Simulation summary

crystal & space group & case & functional & remark & result \\
\hline
monoclinic Ca2AlF8 & #12 & strained +1.5% in shear between [100] and [010] & SevenNet-0 (machine-learned potential) & - & E(ε) − E(0) 0.068 meV atom⁻¹; τ_shear 0.123 GPa \\
orthorhombic NiB & #63 & uniaxial [010] strain of -3% & r2SCAN & - & lowest Γ-point phonon frequency excluding acoustic modes (imaginary reported as negative) 215.6 1/cm \\
orthorhombic Mg3MoP4 & #31 & uniaxial [100] strain of +0.5% & HSE06 & without LO-TO splitting & top zone-centre optical mode 436 1/cm \\
La4S2TeSeH4 & C2/m & -1.5% biaxial strain in the (010) plane & r2SCAN & without LO-TO splitting & top zone-centre optical mode 1096 1/cm \\